First-principles data

## Al(Me-amd) adsorbed on Ni(111), Me-amd: N,N'-dimethylacetamidinate
rev-vdW-DF2 results
minimum bond length from adsorbed-species aluminum to surface nickel: 2.35 Å
Al–N bond distance in the adsorbate: 1.93 Å
longest intra-adsorbate C-N bond length: 1.44 Å
Al–C bond distance in the adsorbate: 2.35 Å
C–C bond length in the adsorbate: 1.49 Å

## AlH3Cl on the mixed aluminum/nickel-terminated NiAl (110) surface
rev-vdW-DF2 results
minimum bond length from adsorbed-species aluminum to surface nickel: 2.43 Å
shortest adsorbate-surface Al-Al bond length: 2.66 Å
minimum bond length from adsorbed-species hydrogen to surface nickel: 1.54 Å
minimum bond length from adsorbed-species hydrogen to surface aluminum: 1.77 Å
Al–Cl bond distance in the adsorbate: 2.11 Å
longest intra-adsorbate Al-H bond length: 1.88 Å